* zinc blende indium phosphide in #216, Hᵢ–Se_P complex, charge 0, atom: Se with 4 In at 2.68 to 3.13 Å, part of the defect: HSE06 ΔSCF on r2SCAN geometries (remark: such values missed their lab check, which had only other elements; one k-point can split like atoms by about 0.3 eV) Se 3d XPS chemical shift vs. Se on the P site (q = +1) -0.53 eV
* zinc blende ZnSe in #216, v_Zn–v_Se complex, charge 0, atom: Se with 3 Zn at 2.38 to 2.40 Å, 2.3 Å from the defect: PBEsol ΔSCF on r2SCAN geometries (remark: such values missed their lab check, which had only other elements) Se 3d BE shift vs. pristine crystal -0.69 eV
* a-HfO₂/1L-WSe₂ heterostructure, Se atom (bonded to 3 W at 2.49 to 2.51 Å; 3.5 Å from the defect's centre; 1.4 Å into the monolayer WSe2 from the other interface) at a Se vacancy (charge -2; 1.6 Å into the monolayer WSe2 from the interface) in a stack: r2SCAN ΔSCF on HSE06+D3(BJ) geometries (remark: atoms' shifts narrowly missed their lab check; one small model of the interface) Se 3d core-level binding-energy shift relative to the mean line inside the defect-free monolayer WSe₂ -0.94 eV
* zinc blende gallium arsenide, Se_As–N_As complex, charge +1, atom: Se with 4 Ga at 2.54 to 2.65 Å, part of the defect: HSE06 ΔSCF on r2SCAN geometries (remark: such values missed their lab check, which had only other elements; one k-point can split like atoms by about 0.3 eV) Se 3d XPS chemical shift vs. Se on the As site (q = +1) -0.10 eV